Computed values

Compound & Symmetry & System & Functional & Result \\
\hline
CdAlB4 & #71 & same cell size and shape as MgAlB4 & DFT (r2SCAN) & density of states within about 0.2 eV of the Fermi level 0.120 states/eV per atom; Drude plasma energy (mean over directions) 7.435 eV; resistivity times mean free path, ρλ (mean over directions) 11.47 10⁻¹⁶ Ω m² \\
VRhSb & #216 & 7.5 GPa & SCAN & density of states within about 0.2 eV of the Fermi level 0.633 states/eV per atom; mean Fermi velocity 2.134 10⁵ m/s; spin polarisation near the Fermi level 100 %; largest spin moment on one atom 1.149 μB \\
TaNiCuAl & #216 & same cell size and shape as TaIrCuAl & WC & density of states within about 0.2 eV of the Fermi level 0.504 states/eV per atom; mean Fermi velocity 4.201 10⁵ m/s; largest spin moment on one atom 0.000 μB \\
Y3Au2Ga & #123 & -0.75% uniaxial deformation along [100] & DFT (r2SCAN) & density of states within about 0.2 eV of the Fermi level 0.524 states/eV per atom; energy relative to the unstrained cell 0.234 meV/atom; uniaxial stress, positive in tension -0.631 GPa \\
CaNbB4 & #191 & - & r²SCAN+rVV10 & density of states within about 0.2 eV of the Fermi level 0.312 states/eV per atom; Drude plasma energy (mean over directions) 4.542 eV; Drude plasma energy (in the basal plane) 5.036 eV; Drude plasma energy (along c) 3.340 eV; resistivity times mean free path, ρλ (mean over directions) 12.66 10⁻¹⁶ Ω m²; resistivity times mean free path, ρλ (in the basal plane) 10.83 10⁻¹⁶ Ω m² \\
Ag2HgPbS2Te2 & #42 & - & rVV10 & density of states within about 0.2 eV of the Fermi level 0.509 states/eV per atom \\
Ti3MoC2N2 & #65 & - & DFT (PBEsol) & density of states within about 0.2 eV of the Fermi level 0.341 states/eV per atom; shear modulus (Hill average) 210.9 GPa; Young's modulus (Hill average) 514.9 GPa; Poisson's ratio (Hill average) 0.221; longitudinal speed of sound in a polycrystal 9.683 km/s; transverse speed of sound in a polycrystal 5.796 km/s \\
Y2SiSe & #141 & - & SCAN+rVV10 & density of states within about 0.2 eV of the Fermi level 0.144 states/eV per atom \\